Relaxed structures from a DFT study of a free-standing (001) film of 6 cation layers cut from polar orthorhombic (Pca21) Hf0.5Zr0.5O2; polar axis c, Hf and Zr in alternate planes, 1×2 cell, with 2 × (OH⁻ added on the positive face and H⁺ added on the negative face), doped with 2 Nd for Hf and 1 O vacancy per 53 Å² cell

They can include metastable forms, forms that only their symmetry keeps from distorting, and reference structures, such as a clean host or a free molecule. Many lattices were held, and may come from another functional. Learned potentials proposed many of the starting structures, and made any amorphous part.

A film (4 H, 10 Hf, 2 Nd, 49 O and 12 Zr atoms), relaxed in r2SCAN+rVV10:
77
Lattice="5.0381 0 0 -0.0032 10.4978 0 0 0 30.6" pbc="T T F"
H 1.559 1.854 6.983
O 2.184 1.215 7.358
O 2.751 4.144 7.406
H 3.518 4.754 7.359
O 4.751 5.959 8.038
O 0.682 8.579 8.115
O 0.352 3.171 8.255
O 4.45 0.544 8.631
Zr 3.609 2.402 8.646
Hf 1.254 4.874 8.719
Zr 4.128 7.68 8.829
Hf 1.241 10.397 8.758
O 2.427 6.457 9.695
O 2.829 9.149 9.726
O 2.245 1.264 9.971
O 2.749 3.828 9.952
O 0.451 4.593 10.625
O 4.753 7.182 10.646
O 0.504 9.773 10.684
O 4.577 2.048 10.771
Hf 3.772 0.193 11.09
Zr 1.57 8.025 11.11
Hf 3.688 5.33 11.169
Zr 1.367 2.74 11.253
O 2.878 9.205 12.339
O 2.404 6.564 12.351
O 2.378 1.281 12.454
O 2.796 3.969 12.463
O 4.749 0.576 13.049
O 4.737 5.845 13.016
O 0.591 8.449 13.125
O 0.502 3.23 13.153
Zr 3.852 7.65 13.639
Zr 3.774 2.362 13.693
Hf 1.411 5.023 13.715
Hf 1.453 10.276 13.682
O 2.44 6.429 14.9
O 2.857 9.076 14.911
O 2.391 1.156 14.969
O 2.817 3.819 14.995
O 4.752 1.845 15.503
O 0.437 4.571 15.541
O 4.75 7.147 15.543
O 0.475 9.745 15.674
Zr 1.5 7.944 16.071
Zr 1.414 2.75 16.199
Hf 3.78 0.158 16.257
Hf 3.741 5.373 16.262
O 2.268 6.609 17.448
O 2.422 1.39 17.496
O 2.7 9.189 17.498
O 2.717 4.034 17.57
O 0.287 3.255 17.871
O 4.674 6.038 18.032
O 4.73 0.663 18.065
Hf 1.227 4.968 18.745
Hf 1.435 10.37 18.682
Zr 3.737 2.505 18.916
Zr 3.53 7.59 18.911
O 0.277 8.668 18.998
O 2.056 1.18 20.045
O 2.073 6.389 20.003
O 2.411 3.735 20.14
O 2.587 9.106 20.14
O 4.937 4.196 20.152
O 4.505 1.644 20.665
O 4.397 7.012 20.787
Zr 1.014 8.051 21.053
Zr 1.082 2.658 21.27
Nd 3.46 5.193 21.627
Nd 3.283 0.139 21.812
O 0.441 9.631 22.042
O 2.228 1.964 22.691
O 0.398 4.176 22.723
O 2.085 7.083 22.651
H 0.623 3.902 23.617
H 1.831 7.293 23.552

A film (4 H, 10 Hf, 2 Nd, 49 O and 12 Zr atoms), relaxed in r2SCAN+rVV10:
77
Lattice="5.0381 0 0 -0.0032 10.4978 0 0 0 30.8" pbc="T T F"
H 1.466 1.935 6.996
O 2.087 1.302 7.387
O 2.643 4.238 7.438
H 3.41 4.849 7.393
O 4.646 6.049 8.069
O 0.571 8.674 8.148
O 0.249 3.262 8.302
O 4.347 0.643 8.682
Zr 3.501 2.499 8.68
Hf 1.149 4.967 8.757
Hf 1.138 10.49 8.793
Zr 4.021 7.769 8.861
O 2.321 6.548 9.733
O 2.725 9.243 9.757
O 2.14 1.364 9.997
O 2.646 3.924 9.983
O 0.349 4.688 10.67
O 4.648 7.267 10.672
O 0.407 9.873 10.721
O 4.468 2.144 10.828
Hf 3.665 0.284 11.121
Zr 1.457 8.114 11.147
Hf 3.586 5.424 11.206
Zr 1.264 2.831 11.29
O 2.301 6.652 12.398
O 2.78 9.283 12.372
O 2.274 1.367 12.469
O 2.69 4.059 12.482
O 4.639 0.67 13.099
O 4.622 5.921 13.082
O 0.46 8.525 13.104
O 0.414 3.315 13.219
Zr 3.668 2.455 13.704
Zr 3.733 7.737 13.7
Hf 1.347 10.333 13.691
Hf 1.328 5.13 13.756
O 2.293 1.247 14.966
O 2.728 3.918 14.979
O 2.319 6.522 14.972
O 2.74 9.153 14.959
O 4.602 1.981 15.614
O 0.374 4.64 15.621
O 4.655 7.22 15.606
O 0.379 9.849 15.569
Hf 3.697 0.181 16.221
Zr 1.317 2.823 16.189
Zr 1.35 8.073 16.247
Hf 3.668 5.465 16.257
O 2.302 1.39 17.457
O 2.708 4.027 17.463
O 2.322 6.652 17.522
O 2.751 9.29 17.512
O 4.709 0.727 18.086
O 0.38 3.308 18.096
O 0.392 8.575 18.125
O 4.644 5.933 18.198
Zr 3.638 2.481 18.621
Hf 1.348 5.065 18.79
Zr 3.678 7.756 18.826
Hf 1.409 10.363 18.765
O 2.837 3.86 19.94
O 2.489 1.261 20.011
O 2.247 6.477 20.066
O 2.77 9.186 20.094
O 0.366 9.961 20.482
O 0.461 4.49 20.61
O 4.524 7.23 20.797
Zr 3.742 5.319 21.055
Zr 3.796 0.206 21.378
Nd 1.308 8.172 21.525
O 4.491 1.991 21.671
Nd 1.674 2.809 21.713
O 2.819 4.685 22.607
O 2.169 0.357 22.715
O 4.716 9.435 22.948
H 1.31 0.06 23.05
H 4.282 9.425 23.804

A film (4 H, 10 Hf, 2 Nd, 49 O and 12 Zr atoms), relaxed in r2SCAN+rVV10:
77
Lattice="5.0381 0 0 -0.0032 10.4978 0 0 0 30.8" pbc="T T F"
H 1.573 1.954 7.006
O 2.213 1.311 7.347
O 2.81 4.227 7.414
H 3.581 4.835 7.382
O 4.804 6.027 8.059
O 0.77 8.621 8.167
O 0.405 3.257 8.275
O 4.509 0.612 8.489
Zr 3.665 2.455 8.63
Hf 1.321 4.948 8.728
Hf 1.284 10.48 8.74
Zr 4.177 7.753 8.841
O 2.487 6.523 9.689
O 2.892 9.231 9.75
O 2.308 1.321 9.968
O 2.802 3.886 9.959
O 4.641 2.08 10.707
O 0.533 4.675 10.673
O 4.8 7.223 10.65
O 0.526 9.869 10.658
Hf 3.791 0.26 11.136
Hf 3.751 5.384 11.147
Zr 1.587 8.125 11.097
Zr 1.393 2.783 11.263
O 2.444 6.613 12.317
O 2.864 4.011 12.447
O 2.89 9.264 12.358
O 2.406 1.362 12.46
O 0.539 8.515 13.019
O 4.768 0.699 13.08
O 4.72 5.862 13.135
O 0.473 3.354 13.162
Hf 1.523 5.148 13.564
Zr 3.765 2.432 13.742
Zr 3.842 7.715 13.699
Hf 1.474 10.299 13.697
O 2.199 6.507 14.905
O 2.804 9.027 14.925
O 2.357 1.257 14.978
O 2.514 3.852 14.989
O 0.568 9.825 15.475
O 4.686 7.221 15.584
O 4.697 2.237 15.658
Zr 1.364 8.054 16.172
Zr 1.463 2.646 16.348
Nd 3.696 5.31 16.429
Nd 3.77 0.099 16.473
O 0.645 4.383 17.044
O 2.203 6.663 17.649
O 2.395 9.203 17.716
O 2.086 1.353 17.827
O 4.993 8.876 18.016
O 2.787 3.838 18.075
O 4.646 1.077 18.566
O 4.658 6.194 18.61
Hf 1.258 5.089 18.892
Zr 3.49 7.785 18.863
Hf 1.107 10.281 19.005
Zr 3.4 2.4 19.369
O 4.904 3.924 20.029
O 2.277 6.462 20.212
O 2.482 9.081 20.213
O 2.04 1.132 20.382
O 2.324 3.85 20.706
O 0.027 9.549 20.848
O 4.364 1.67 21.291
Hf 3.741 5.218 21.44
O 4.727 6.907 21.359
Zr 1.417 7.867 21.566
Hf 3.293 10.43 21.569
Zr 0.867 2.788 21.741
O 4.839 4.142 22.697
O 2.33 6.156 22.743
O 2.413 9.126 22.792
O 2.079 1.47 22.922
H 2.554 6.315 23.664
H 1.875 1.123 23.794

A film (4 H, 10 Hf, 2 Nd, 49 O and 12 Zr atoms), relaxed in r2SCAN+rVV10:
77
Lattice="5.0381 0 0 -0.0032 10.4978 0 0 0 31.3" pbc="T T F"
H 2.095 1.237 7.012
H 3.407 5.042 7.831
O 2.648 4.433 7.905
O 2.28 1.186 7.954
O 0.084 9.148 8.416
O 0.173 3.467 8.595
O 4.776 6.35 8.703
Zr 3.488 2.679 9.047
Hf 1.151 5.114 9.269
Hf 1.131 10.493 9.369
Zr 4.112 7.97 9.686
O 4.63 1.178 9.841
O 2.587 9.271 10.174
O 2.368 6.62 10.309
O 2.25 1.439 10.539
O 2.728 3.954 10.473
O 0.338 4.611 11.046
O 0.181 9.571 11.082
O 4.651 7.162 11.528
Hf 3.747 0.465 11.771
Zr 1.355 2.846 11.763
Zr 1.529 8.042 11.82
Hf 3.612 5.317 11.855
O 4.504 2.377 12.185
O 2.759 9.438 12.756
O 2.355 6.536 12.982
O 2.134 1.391 13.084
O 2.24 4.042 13.154
O 4.642 5.266 13.624
O 4.644 0.357 13.747
O 0.915 8.372 13.805
Nd 3.86 7.866 14.278
Nd 3.847 2.605 14.445
Zr 1.426 10.337 14.351
Zr 1.349 5.324 14.65
O 2.375 1.22 15.724
O 2.71 9.208 15.742
O 2.593 6.543 15.761
O 2.586 4.009 15.852
O 0.165 4.145 15.99
O 0.081 6.71 16.081
O 0.262 9.534 16.289
O 4.846 1.659 16.382
Zr 1.453 8.005 16.945
Hf 3.703 0.112 16.991
Zr 1.417 2.663 17.005
Hf 3.807 5.331 16.971
O 2.377 1.268 18.307
O 2.447 6.517 18.252
O 2.812 9.149 18.28
O 2.857 3.924 18.44
O 0.413 3.222 18.689
O 4.858 5.907 18.717
O 0.438 8.472 18.871
O 4.712 0.641 18.982
Hf 1.422 4.959 19.52
Zr 3.781 7.573 19.505
Hf 1.386 10.252 19.518
Zr 3.81 2.41 19.685
O 2.734 8.989 20.75
O 2.312 1.066 20.815
O 5.033 4.181 20.837
O 2.395 6.371 20.796
O 2.52 3.792 21.18
O 4.81 6.893 21.531
O 0.271 9.572 21.51
O 4.646 1.706 21.588
Hf 3.497 10.462 22.043
Hf 3.823 5.233 22.084
Zr 1.536 7.953 22.058
Zr 1.006 2.885 22.285
O 2.381 6.26 23.335
O 2.578 9.18 23.278
O 2.339 1.547 23.362
O 4.934 4.122 23.372
H 2.207 1.242 24.265
H 2.451 6.366 24.288

A film (4 H, 10 Hf, 2 Nd, 49 O and 12 Zr atoms), relaxed in r2SCAN+rVV10:
77
Lattice="5.0381 0 0 -0.0032 10.4978 0 0 0 30.8" pbc="T T F"
H 1.577 1.966 7.006
O 2.217 1.323 7.348
O 2.813 4.239 7.414
H 3.584 4.847 7.382
O 4.808 6.041 8.059
O 0.776 8.632 8.167
O 0.41 3.27 8.277
O 4.514 0.624 8.486
Zr 3.67 2.466 8.63
Hf 1.325 4.961 8.728
Hf 1.288 10.492 8.74
Zr 4.182 7.768 8.841
O 2.491 6.537 9.689
O 2.896 9.245 9.751
O 2.313 1.333 9.968
O 2.807 3.899 9.959
O 4.646 2.092 10.706
O 0.538 4.689 10.674
O 4.804 7.236 10.65
O 0.53 9.882 10.658
Hf 3.796 0.273 11.137
Hf 3.755 5.397 11.146
Zr 1.592 8.137 11.097
Zr 1.397 2.795 11.262
O 2.449 6.626 12.317
O 2.869 4.024 12.446
O 2.895 9.277 12.359
O 2.411 1.376 12.46
O 0.543 8.529 13.019
O 4.773 0.713 13.081
O 4.724 5.875 13.138
O 0.478 3.368 13.16
Hf 1.527 5.162 13.563
Zr 3.769 2.447 13.742
Zr 3.846 7.728 13.701
Hf 1.479 10.314 13.697
O 2.205 6.522 14.904
O 2.809 9.042 14.926
O 2.362 1.272 14.978
O 2.519 3.866 14.986
O 0.573 9.841 15.476
O 4.691 7.237 15.586
O 4.702 2.255 15.659
Zr 1.369 8.07 16.173
Zr 1.469 2.663 16.349
Nd 3.701 5.324 16.426
Nd 3.776 0.116 16.473
O 0.655 4.404 17.037
O 2.21 6.68 17.648
O 2.402 9.22 17.716
O 2.094 1.37 17.827
O 5 8.893 18.019
O 2.793 3.854 18.075
O 4.654 1.095 18.565
O 4.663 6.209 18.604
Hf 1.265 5.107 18.889
Zr 3.498 7.799 18.863
Hf 1.115 10.299 19.005
Zr 3.409 2.418 19.368
O 4.912 3.941 20.026
O 2.282 6.478 20.209
O 2.49 9.098 20.212
O 2.048 1.15 20.382
O 2.333 3.867 20.707
O 0.036 9.57 20.851
O 4.371 1.689 21.292
O 4.732 6.927 21.343
Hf 3.748 5.235 21.437
Zr 1.423 7.885 21.562
Hf 3.301 10.447 21.569
Zr 0.877 2.804 21.741
O 4.85 4.164 22.694
O 2.34 6.178 22.74
O 2.42 9.143 22.79
O 2.085 1.487 22.922
H 2.568 6.345 23.659
H 1.881 1.14 23.794

A film (4 H, 10 Hf, 2 Nd, 49 O and 12 Zr atoms), relaxed in r2SCAN+rVV10:
77
Lattice="5.0381 0 0 -0.0032 10.4978 0 0 0 30.8" pbc="T T F"
H 1.367 1.958 6.987
O 2.003 1.316 7.338
O 2.601 4.236 7.389
H 3.372 4.844 7.356
O 4.593 6.048 8.05
O 0.546 8.65 8.123
O 0.198 3.269 8.269
O 4.293 0.627 8.508
Zr 3.452 2.472 8.621
Hf 1.117 4.968 8.704
Hf 1.07 10.49 8.733
Zr 3.968 7.779 8.824
O 2.277 6.549 9.672
O 2.668 9.244 9.737
O 2.597 3.911 9.935
O 2.09 1.338 9.959
O 0.326 4.693 10.639
O 4.595 7.257 10.636
O 4.414 2.103 10.712
O 0.308 9.874 10.656
Hf 3.577 0.269 11.126
Hf 3.554 5.421 11.124
Zr 1.386 8.138 11.106
Zr 1.173 2.808 11.229
O 2.239 6.627 12.301
O 2.666 9.289 12.343
O 2.665 4.033 12.415
O 2.171 1.38 12.453
O 4.549 0.72 13.067
O 0.269 3.368 13.125
O 4.548 5.894 13.07
O 0.352 8.55 13.11
Hf 1.334 5.152 13.546
Zr 3.547 2.489 13.676
Zr 3.627 7.698 13.745
Hf 1.266 10.339 13.682
O 2.072 6.422 14.875
O 2.731 9.254 14.913
O 2.252 1.247 14.977
O 2.3 3.809 14.997
O 4.501 2.235 15.563
O 4.368 7.224 15.558
O 0.338 10.099 15.589
Zr 3.622 0.233 16.173
Zr 1.223 2.607 16.394
Nd 1.239 8.019 16.356
Nd 3.639 5.258 16.47
O 0.683 4.336 17.194
O 2.517 1.489 17.615
O 2.762 9.463 17.649
O 2.425 6.694 17.843
O 0.029 1.411 18.058
O 2.91 4.043 18.381
O 4.957 6.443 18.353
O 0.173 9.099 18.378
Hf 1.433 0.067 18.762
Zr 3.706 7.867 18.936
Hf 1.371 5.291 19.107
Zr 3.733 2.464 19.251
O 0.177 3.734 20.022
O 2.385 1.163 20.224
O 2.383 9.125 20.19
O 2.843 6.478 20.339
O 4.832 1.215 20.947
O 2.677 3.685 20.945
O 0.479 6.112 20.989
O 4.863 8.828 21.284
Zr 1.117 2.583 21.643
Hf 3.981 5.049 21.617
Zr 1.571 7.781 21.586
Hf 3.43 10.271 21.551
O 0.029 3.788 22.742
O 2.423 1.302 22.825
O 2.441 9.077 22.818
O 2.815 6.217 22.889
H 2.156 0.88 23.648
H 2.969 6.428 23.813

A film (4 H, 10 Hf, 2 Nd, 49 O and 12 Zr atoms), relaxed in r2SCAN+rVV10:
77
Lattice="5.0381 0 0 -0.0032 10.4978 0 0 0 30.7" pbc="T T F"
H 1.53 1.838 6.977
O 2.152 1.19 7.345
H 3.488 4.711 7.301
O 2.721 4.103 7.365
O 4.724 5.932 7.942
O 0.296 3.132 8.145
O 0.598 8.601 8.063
Zr 3.569 2.394 8.629
Hf 1.205 4.829 8.647
O 4.398 0.532 8.71
Zr 4.051 7.645 8.711
Hf 1.203 10.395 8.752
O 2.37 6.437 9.586
O 2.77 9.127 9.639
O 2.696 3.794 9.928
O 2.194 1.262 9.968
O 0.413 4.55 10.521
O 4.689 7.188 10.528
O 0.479 9.75 10.697
O 4.565 2.067 10.775
Hf 3.75 0.213 11.048
Zr 1.513 7.996 10.991
Hf 3.677 5.295 11.095
Zr 1.35 2.741 11.3
O 2.338 6.528 12.231
O 2.851 9.161 12.236
O 2.399 1.274 12.432
O 2.823 3.971 12.488
O 4.772 5.886 12.76
O 4.78 0.618 13.031
O 0.482 3.347 13.196
O 0.602 8.367 13.246
Zr 3.757 7.631 13.439
Zr 3.772 2.351 13.692
Hf 1.411 5.162 13.667
Hf 1.466 10.242 13.699
O 2.786 6.346 14.811
O 3.046 8.918 14.85
O 2.391 1.233 14.921
O 2.57 3.841 15.174
O 0.273 5.754 15.286
O 4.737 2.093 15.532
O 0.722 9.904 15.547
Nd 1.282 7.769 16.105
Zr 1.445 2.54 16.323
Zr 3.775 5.112 16.406
Nd 3.784 10.494 16.397
O 0.255 3.929 17.312
O 2.512 6.337 17.526
O 2.457 9.024 17.739
O 2.235 1.273 17.76
O 2.708 3.811 17.915
O 4.941 6.344 17.977
O 4.982 8.96 18.154
O 4.79 1.137 18.493
Hf 1.255 5.042 18.752
Zr 3.594 7.662 18.821
Hf 1.244 10.288 18.91
Zr 3.5 2.409 19.239
O 4.847 4.068 19.968
O 2.239 6.482 20.082
O 2.57 9.105 20.184
O 2.124 1.17 20.298
O 2.324 3.894 20.584
O 4.712 6.907 20.805
O 0.094 9.601 21.001
O 4.411 1.748 21.194
Hf 3.706 5.274 21.335
Zr 1.395 7.979 21.44
Hf 3.331 10.479 21.54
Zr 0.885 2.876 21.665
O 4.868 4.265 22.61
O 2.337 6.289 22.634
O 2.423 9.166 22.732
O 2.099 1.569 22.853
H 2.506 6.443 23.567
H 1.873 1.228 23.723

A film (4 H, 10 Hf, 2 Nd, 49 O and 12 Zr atoms), relaxed in r2SCAN+rVV10:
77
Lattice="5.0381 0 0 -0.0032 10.4978 0 0 0 30.4" pbc="T T F"
H 2.094 1.804 6.985
H 3.324 5.174 7.587
O 2.359 1.493 7.858
O 2.62 4.585 7.903
O 0.114 9.377 7.96
O 4.964 6.482 8.07
O 0.111 3.65 8.179
Hf 1.208 0.094 9.013
Zr 3.6 2.916 9.063
Hf 1.01 5.173 9.121
Zr 4.244 7.966 9.148
O 4.818 1.328 9.752
O 2.657 9.335 9.776
O 2.643 6.667 10.032
O 2.369 1.402 10.426
O 2.367 4.021 10.368
O 0.176 9.342 10.514
O 4.894 3.996 10.699
O 0.098 6.69 10.651
Hf 3.782 0.224 11.335
Hf 3.605 5.434 11.512
Zr 1.572 8.098 11.455
Zr 1.315 2.675 11.718
O 0.26 0.939 12.433
O 3.037 9.2 12.4
O 2.211 6.503 12.67
O 2.68 3.978 12.825
O 2.717 1.345 12.977
O 0.648 8.785 13.141
O 4.668 5.873 13.261
O 0.342 3.349 13.378
Hf 1.289 5.096 14.033
Zr 1.25 0.02 14.176
Nd 3.812 7.853 14.173
Zr 3.663 2.637 14.263
O 0 1.429 15.22
O 2.475 9.282 15.35
O 2.484 3.915 15.415
O 2.047 6.455 15.432
O 2.412 1.426 15.55
O 0.082 9.382 15.562
O 5.027 4.333 15.788
O 4.361 7.078 16.544
Zr 1.155 2.694 16.638
Zr 1.252 8.049 16.612
Hf 3.446 5.251 16.756
Nd 3.784 0.153 16.903
O 4.439 2.438 17.675
O 2.025 6.528 18.042
O 2.49 9.058 17.961
O 2.16 3.929 18.056
O 1.922 1.233 18.232
O 0.108 8.86 18.384
O 4.477 5.535 18.559
Zr 3.657 7.543 18.909
Zr 3.377 2.441 19.387
Hf 1.219 5.237 19.527
Hf 1.32 10.167 19.477
O 4.541 0.682 19.712
O 2.842 8.925 20.342
O 4.903 3.549 20.451
O 2.751 6.419 20.484
O 2.37 3.885 20.639
O 2.286 1.12 20.903
O 0.241 6.324 21.053
O 0.457 9.211 21.23
Hf 3.87 10.362 21.675
Hf 3.834 4.933 21.81
Zr 1.846 7.794 21.816
Zr 1.1 2.722 22.05
O 4.856 1.31 22.623
O 0.304 4.295 22.94
O 2.896 9.098 22.875
O 2.874 3.28 23.024
O 2.525 6.101 23.021
H 3.542 2.672 23.375
H 1.847 5.516 23.415

A film (4 H, 10 Hf, 2 Nd, 49 O and 12 Zr atoms), relaxed in r2SCAN+rVV10:
77
Lattice="5.0381 0 0 -0.0032 10.4978 0 0 0 30.6" pbc="T T F"
H 1.466 1.985 7.007
O 2.105 1.344 7.354
O 2.7 4.259 7.396
H 3.472 4.865 7.361
O 4.702 6.072 8.059
O 0.673 8.665 8.172
O 0.297 3.295 8.279
O 4.402 0.65 8.503
Zr 3.554 2.493 8.63
Hf 1.22 4.987 8.718
Hf 1.18 0.023 8.755
Zr 4.079 7.797 8.844
O 2.389 6.567 9.685
O 2.791 9.274 9.77
O 2.698 3.929 9.938
O 2.201 1.365 9.978
O 4.523 2.121 10.73
O 0.429 4.717 10.662
O 4.708 7.272 10.653
O 0.423 9.912 10.677
Hf 3.649 5.43 11.133
Zr 1.497 8.167 11.109
Hf 3.685 0.3 11.155
Zr 1.278 2.829 11.261
O 2.359 6.663 12.313
O 2.739 4.059 12.399
O 2.793 9.309 12.386
O 2.271 1.397 12.475
O 0.469 8.553 13.048
O 4.657 0.719 13.11
O 4.626 5.904 13.128
O 0.354 3.398 13.181
Hf 1.448 5.192 13.553
Zr 3.778 7.751 13.723
Hf 1.357 10.34 13.705
Zr 3.626 2.486 13.752
O 2.439 3.931 14.894
O 2.216 6.573 14.891
O 2.313 1.153 14.986
O 2.756 9.132 14.984
O 4.733 7.269 15.527
O 0.414 9.899 15.616
O 4.372 2.214 15.674
Zr 1.423 8.024 16.239
Zr 3.695 0.209 16.261
Nd 3.701 5.302 16.301
Nd 1.316 2.709 16.566
O 0.746 4.944 17.151
O 2.787 9.275 17.579
O 2.472 1.214 17.763
O 2.606 6.703 17.758
O 0.371 8.503 18.029
O 4.881 0.929 18.093
O 3.002 3.863 18.056
Hf 1.333 10.234 18.758
Hf 1.557 5.135 19.003
Zr 3.765 7.879 19.065
Zr 3.693 2.318 19.196
O 0.471 3.357 19.426
O 4.977 6.21 19.822
O 2.405 9.055 20.109
O 2.188 1.069 20.2
O 2.522 6.568 20.306
O 2.716 3.886 20.637
O 4.899 9.249 20.569
O 4.57 1.497 21.046
Zr 1.127 2.694 21.391
Hf 3.315 10.359 21.445
Hf 3.875 5.514 21.586
Zr 1.338 7.79 21.634
O 0.177 4.167 22.272
O 4.719 7.095 22.395
O 2.289 1.452 22.715
O 2.312 9.156 22.669
O 2.25 6.036 22.779
H 1.522 5.406 22.926
H 2.033 1.156 23.593

A film (4 H, 10 Hf, 2 Nd, 49 O and 12 Zr atoms), relaxed in r2SCAN+rVV10:
77
Lattice="5.0381 0 0 -0.0032 10.4978 0 0 0 31.3" pbc="T T F"
H 1.905 1.347 6.994
O 2.095 1.246 7.931
H 3.144 5.078 7.912
O 2.39 4.48 8.076
O 5.024 9.177 8.203
O 4.775 6.308 8.424
O 4.978 3.542 8.724
Zr 3.277 2.711 9.106
Hf 0.992 10.47 9.263
Zr 4.077 7.865 9.425
Hf 0.922 5.117 9.502
O 4.489 1.136 9.777
O 2.487 9.245 10.096
O 2.456 6.575 10.31
O 2.126 1.363 10.561
O 2.546 3.902 10.584
O 5.033 9.294 10.794
O 4.987 6.735 10.949
O 0.141 4.201 11.308
Hf 3.624 0.226 11.531
Zr 1.452 8.073 11.708
Hf 3.56 5.386 11.817
Zr 1.37 2.693 12.055
O 0.193 0.965 12.458
O 2.833 9.253 12.777
O 2.299 6.705 12.941
O 2.778 1.398 13.11
O 2.77 3.942 13.098
O 0.363 8.519 13.504
O 4.455 5.91 13.575
O 0.522 3.051 13.943
Zr 3.737 7.719 14.291
Nd 1.271 0.008 14.382
Zr 3.719 2.598 14.531
Nd 1.29 5.226 14.534
O 2.905 9.162 15.631
O 2.57 1.317 15.773
O 2.599 6.609 15.775
O 2.889 3.892 15.868
O 4.964 1.657 16.078
O 4.995 6.99 16.059
O 0.451 9.68 16.526
O 0.417 4.401 16.561
Hf 3.776 0.133 17.031
Zr 1.457 2.701 17.021
Hf 3.812 5.44 17.043
Zr 1.505 8.002 16.97
O 2.43 1.302 18.294
O 2.452 6.571 18.293
O 2.856 9.189 18.264
O 2.898 3.975 18.457
O 0.51 3.123 18.827
O 4.854 5.969 18.785
O 4.74 0.675 18.913
O 0.488 8.477 18.957
Hf 1.416 4.972 19.522
Hf 1.411 10.291 19.481
Zr 3.809 7.629 19.564
Zr 3.82 2.455 19.714
O 2.333 1.086 20.792
O 2.367 6.397 20.815
O 2.719 9.033 20.755
O 5.015 4.253 20.861
O 2.509 3.825 21.195
O 0.248 9.617 21.523
O 4.646 1.742 21.594
O 4.766 6.956 21.576
Hf 3.486 0.001 22.058
Hf 3.786 5.283 22.108
Zr 1.509 7.997 22.058
Zr 0.979 2.946 22.3
O 2.552 9.216 23.285
O 2.315 1.587 23.354
O 4.895 4.158 23.393
O 2.336 6.299 23.354
H 2.162 1.261 24.246
H 2.402 6.413 24.306

A film (4 H, 10 Hf, 2 Nd, 49 O and 12 Zr atoms), relaxed in r2SCAN+rVV10:
77
Lattice="5.0381 0 0 -0.0032 10.4978 0 0 0 30.6" pbc="T T F"
H 1.451 1.964 7.011
O 2.091 1.323 7.357
O 2.685 4.239 7.398
H 3.456 4.845 7.364
O 4.686 6.052 8.064
O 0.66 8.643 8.174
O 0.282 3.274 8.281
O 4.388 0.627 8.505
Zr 3.54 2.471 8.632
Hf 1.205 4.966 8.72
Hf 1.166 0.002 8.758
Zr 4.065 7.779 8.847
O 2.374 6.546 9.687
O 2.777 9.253 9.772
O 2.684 3.907 9.939
O 2.188 1.342 9.98
O 4.51 2.1 10.731
O 0.416 4.695 10.666
O 4.693 7.252 10.656
O 0.409 9.89 10.678
Hf 3.636 5.408 11.134
Zr 1.484 8.144 11.111
Hf 3.672 0.278 11.158
Zr 1.266 2.806 11.263
O 2.347 6.641 12.314
O 2.727 4.037 12.399
O 2.781 9.287 12.387
O 2.259 1.375 12.478
O 4.645 0.698 13.11
O 4.613 5.881 13.131
O 0.457 8.531 13.05
O 0.342 3.376 13.183
Hf 1.436 5.17 13.553
Zr 3.767 7.73 13.723
Hf 1.344 10.319 13.707
Zr 3.615 2.465 13.753
O 2.429 3.911 14.893
O 2.202 6.554 14.889
O 2.302 1.132 14.987
O 2.744 9.112 14.986
O 4.72 7.251 15.528
O 0.4 9.88 15.616
O 4.359 2.194 15.677
Zr 1.412 8.005 16.238
Zr 3.682 0.189 16.264
Nd 3.689 5.282 16.297
Nd 1.305 2.687 16.566
O 0.737 4.925 17.139
O 2.771 9.257 17.583
O 2.591 6.688 17.749
O 2.459 1.196 17.768
O 0.359 8.485 18.029
O 4.869 0.912 18.096
O 2.989 3.847 18.052
Hf 1.314 10.215 18.77
Hf 1.539 5.121 18.993
Zr 3.749 7.864 19.055
Zr 3.681 2.306 19.192
O 0.464 3.341 19.418
O 4.942 6.182 19.792
O 2.41 9.046 20.116
O 2.178 1.06 20.204
O 2.49 6.561 20.296
O 4.908 9.267 20.55
O 2.705 3.882 20.632
O 4.557 1.501 21.051
Zr 1.118 2.692 21.389
Hf 3.314 10.361 21.445
Hf 3.86 5.511 21.568
Zr 1.339 7.796 21.636
O 0.173 4.178 22.257
O 4.698 7.11 22.357
O 2.282 1.456 22.716
O 2.304 9.166 22.675
O 2.24 6.042 22.775
H 1.511 5.409 22.909
H 2.019 1.152 23.589

A film (4 H, 10 Hf, 2 Nd, 49 O and 12 Zr atoms), relaxed in r2SCAN+rVV10:
77
Lattice="5.0381 0 0 -0.0032 10.4978 0 0 0 30.9" pbc="T T F"
H 3.942 0.47 7.003
O 2.011 6.942 7.848
H 1.278 7.613 7.768
O 3.923 0.921 7.851
O 0.063 8.681 8.207
O 1.257 3.515 8.263
O 4.302 5.637 8.592
Nd 3.835 3.059 8.855
Nd 1.024 0.183 9.007
Zr 3.692 7.624 9.032
Zr 1.194 5.298 9.099
O 2.692 9.22 10.095
O 2.462 1.492 10.269
O 2.6 4.148 10.409
O 2.271 6.608 10.408
O 4.918 1.782 10.531
O 0.161 4.459 10.824
O 4.713 7.173 10.848
O 0.272 9.792 10.975
Hf 3.632 0.295 11.477
Zr 1.367 2.858 11.493
Zr 1.366 8.153 11.531
Hf 3.633 5.521 11.605
O 2.321 1.448 12.806
O 2.722 9.362 12.758
O 2.731 4.089 12.887
O 2.305 6.714 12.878
O 4.698 0.806 13.3
O 0.373 3.386 13.407
O 4.689 6.016 13.419
O 0.39 8.634 13.477
Hf 1.33 10.415 14.048
Zr 3.697 2.535 14.077
Hf 1.341 5.145 14.107
Zr 3.692 7.789 14.09
O 2.313 1.283 15.339
O 2.705 9.207 15.336
O 2.727 3.94 15.427
O 2.301 6.545 15.38
O 4.671 1.977 15.902
O 0.344 4.645 15.923
O 4.632 7.261 15.96
O 0.338 9.908 15.951
Hf 3.655 0.265 16.621
Zr 1.325 2.842 16.596
Hf 3.674 5.49 16.624
Zr 1.327 8.122 16.585
O 2.308 1.477 17.894
O 2.313 6.719 17.887
O 2.696 9.355 17.874
O 2.745 4.124 18.043
O 0.335 3.35 18.332
O 4.711 6.071 18.397
O 4.625 0.82 18.519
O 0.336 8.656 18.488
Hf 1.292 5.128 19.13
Zr 3.679 7.755 19.113
Hf 1.294 10.438 19.098
Zr 3.704 2.595 19.287
O 2.619 9.163 20.346
O 2.226 1.233 20.394
O 2.272 6.543 20.409
O 4.912 4.356 20.454
O 2.401 3.963 20.783
O 0.157 9.75 21.099
O 4.548 1.872 21.171
O 4.683 7.077 21.155
Hf 3.391 0.133 21.64
Hf 3.695 5.414 21.692
Zr 1.418 8.126 21.655
Zr 0.882 3.068 21.893
O 2.225 1.716 22.95
O 2.248 6.427 22.944
O 2.462 9.352 22.875
O 4.799 4.289 22.982
H 2.081 1.393 23.844
H 2.311 6.53 23.897
